InGa2Al2As5 [Imm2], on the lattice of InGa2Al2P5
functional: DFT-r2SCAN
mean NN distance: 2.389 Å
mean As-site bond distance (CN = 4): 2.405 Å

Au2In2SeS3 [Cm]
functional: TASK
electron effective mass: 0.79 m0

tetragonal Cs$_2$YbCl$_4$ [I4/mmm], P = 4.5 GPa
functional: SevenNet-0 (machine-learned potential)
volume per atom: 31.0 Å³/atom

rhombohedral AsAt$_3$ [R-3]
functional: PET-MAD-S 1.6+D3(BJ) (machine-learned potential)
compression modulus: 10 GPa

trigonal KLi$_5$Bi$_2$ [P3m1]
functional: PET-OMat-S+D3(BJ) (machine-learned potential)
remark: without LO-TO splitting
top zone-centre optical mode: 431 1/cm

tetragonal YScIn$_6$ [P4/mmm]
functional: DFT-r2SCAN
calculated density: 7.119 g/cm3
mean NN distance: 3.116 Å
length of lattice vector a: 4.407 Å
cell parameter along the c axis: 9.882 Å
average distance from the In site to the atoms in its nearest-neighbour shell: 3.394 Å

Sc2ZrTiCu8 [I4/mmm]
functional: DFT-HSE06
magnetic moment per atom: 0.10 μB per atom

tetragonal scandium tantalate [I-4m2], uniaxial [001] strain of -0.75%
functional: WC
computed E$_{gap}$: 2.71 eV

monoclinic Al$_2$GeSi [Cm]
functional: WC
volume per atom: 17.4 Å³/atom

orthorhombic Ga$_3$Al$_2$P$_3$Sb$_2$ [Imm2], biaxial ε$_∥$ = -1%, (001) plane
functional: DFT-PBEsol
computed E$_{gap}$: 0.25 eV

hexagonal Nd$_2$AuZnSi$_2$ [P-6m2]
functional: HSEsol
computed E$_{gap}$: 0.00 eV

ZrV5W2 [I4/mmm]
functional: PET-MAD-S 1.6 (machine-learned potential)
G$_{VRH}$: 46.10 GPa
Young's modulus E in the Hill approximation: 126.8 GPa
elastic stiffness constant C$_{11}$: 241.8 GPa
elastic stiffness constant C$_{12}$: 129.1 GPa
elastic stiffness constant C$_{13}$: 135.5 GPa
elastic stiffness constant C$_{33}$: 242.9 GPa

tetragonal Sr$_4$IrAu [P4/mmm]
functional: SevenNet-0 (machine-learned potential)
volume per atom: 35.2 Å³/atom

Zr3S4Se2 [Cm]
functional: rVV10
volume per atom: 24.1 Å³/atom

trigonal InGeSbI$_6$ [P312]
functional: DFT-PBEsol
remark: doubtful
mean electronic dielectric constant ε$_∞$: 8.091
polarization-averaged long-wavelength refractive index: 2.844

monoclinic PtSeS [P2/m]
functional: rVV10
volume per atom: 21.3 Å³/atom